{"formula": "BaNiZn", "sg": "P6₃/mmc", "xc": "GGA-PBEsol", "lowest optical phonon at the zone centre (negative if imaginary) [cm⁻¹]": 62.04, "resistivity from phonons at 300 K (in the basal plane) [μΩ cm]": 21.25, "resistivity from phonons at 300 K (along c) [μΩ cm]": 24.33, "electron-phonon coupling constant λ": 0.270, "electrons' mean free path at 300 K [nm]": 9.234}